DFT results

## LiInSi2O6 clinopyroxene, (001) face, 10.1 Å slab
HSE12 results
conduction band minimum below the vacuum level: 3.49 eV

## cadmium selenide (CdSe) (Pmmn, No. 59), (100) face, 4.3 Å slab
hybrid DFT (HSE06) results
conduction band minimum below the vacuum level: 3.66 eV
measured: CdSe (P63mc): electron affinity 4.95 eV (approximate value)

## CsSrCl3 (P4/mbm), (100) surface, 3.9 Å film
r2SCAN+D3(BJ) results
conduction band minimum below the vacuum level: 1.67 eV

## Hg2SiS4 (I-42m, No. 121), (101) face, 15.1 Å slab
DFT (LDA) results
conduction band minimum below the vacuum level: 4.98 eV

## TlCdInBr6 (P312, No. 149), (11-20) face, 10.5 Å slab
DFT (r2SCAN) results
conduction band minimum below the vacuum level: 3.99 eV

## AlB2P2As (C2), (100) surface, 15.4 Å film
DFT (LDA) results
conduction band minimum below the vacuum level: 4.63 eV

## Fr2Zn2Te3 (C2/m, No. 12), (010) face, 8.9 Å slab
HSE12s results
remark: doubtful: the cells may differ in a second way, such as a distortion that only some of them made, so their differences needn't come from the stated change
conduction band minimum below the vacuum level: 2.43 eV

## RbCaCl3 (P4/mbm), (101) surface, 6.5 Å film
DFT (LDA) results
conduction band minimum below the vacuum level: 1.75 eV

## Na4AgI5 (R-3m, No. 166), (11-20) face, 8.9 Å slab
DFT (LDA) results
conduction band minimum below the vacuum level: 2.58 eV

## RhAlCl6, 2D slab
r2SCAN+rVV10 results
conduction band minimum below the vacuum level: 4.88 eV

## HgZnTe2 (I-42d, No. 122), (110) face, 6.7 Å slab
r2SCAN+rVV10 results
conduction band minimum below the vacuum level: 3.74 eV

## Cd2HgS2Te (Imm2, No. 44), (100) face, 12.9 Å slab
TPSS results
conduction band minimum below the vacuum level: 4.27 eV